DFT-PBEsol run on Cu2FeAl in Fm-3m, #225 (remark: not the ground state) finished: ΔEf = -0.03 eV/atom